Simulation summary

Task: estimate the DFT (r2SCAN) result for P substituting for Se (site 2 of 2) in Ba5SSe4 (Immm) (1 in 20).
Answer: net spin moment of the cell 1 μB and largest spin moment on one atom 0.705 μB

Q: What does hybrid DFT (HSE06) give for RhMn3Nb2 (No. 194)?
A: The density of states within about 0.4 eV of the Fermi level is 0.656 states/eV per atom.